Calculated properties

When Ca$_3$Mg$_3$La$_4$ (P2/m, #10) is calculated with PBEsol (remark: doubtful: the cells may differ in a second way, such as a distortion that only some of them made, so their differences needn't come from the stated change), the density of states within about 0.4 eV of the Fermi level is 1.138 states/eV per atom and the highest zone-centre vibration of the computed cell is 199.4 cm⁻¹.
When Cd$_2$Pd$_3$Si (R$\bar{3}$m, #166) is calculated with r2SCAN+rVV10, the density of states within about 0.4 eV of the Fermi level is 0.271 states/eV per atom.
When Sc4BiSb3Se4 (I4mm) is calculated with PBEsol, the density of states within about 0.4 eV of the Fermi level is 0.437 states/eV per atom.
When Ti8Si5C (I-4) is calculated with PBEsol, the density of states within about 0.4 eV of the Fermi level is 0.649 states/eV per atom, the shear modulus (Hill average) is 77.76 GPa, the Young's modulus (Hill average) is 198.2 GPa, the elastic constant C11 is 321.0 GPa, the elastic constant C12 is 84.14 GPa and the elastic constant C13 is 63.54 GPa.
We ran TPSS on LuPdAs (Pnma, #62) and found that its density of states within about 0.4 eV of the Fermi level is 0.111 states/eV per atom.
When A15 Mo$_3$Ge (Pm$\bar{3}$n, #223) is calculated with rMS-RPBEl, the density of states within about 0.4 eV of the Fermi level is 0.497 states/eV per atom.
We ran HSE06+D3(BJ) on IrSnSe$_4$ (P$\bar{1}$, #2) and found that its density of states within about 0.4 eV of the Fermi level is 0.412 states/eV per atom.
We ran PBEsol on ordered Ta$_{1.25}$Nb$_{0.75}$Pt (I4mm, #107) and found that its density of states within about 0.4 eV of the Fermi level is 0.767 states/eV per atom, its shear modulus (Hill average) is 74.55 GPa, its Young's modulus (Hill average) is 201.7 GPa, its highest zone-centre vibration of the computed cell is 239.1 cm⁻¹, its energy of mixing from Nb2Pt and Ta2Pt in the P4/nmm structure is -16.62 meV/atom and its Poisson's ratio (Hill average) is 0.353.